Compound  System  Theory  Remark  Quadrupole coupling C_Q of ¹⁷O [MHz]
low-density a-InGaZnO₄ model with ρ = 5.24 g·cm⁻³  O atom (bonded to 1 In and 3 Zn; 2.88 Å from the defect) at interstitial H (charge -1; as H on metal; nearest metals Zn at 1.6 Å, Zn at 1.7 Å, In at 3.3 Å, Zn at 3.4 Å and Zn at 3.4 Å)  LAK on r2SCAN geometries  such values missed their lab check; a learned potential made the glass; usually not the lowest form at this charge  3.05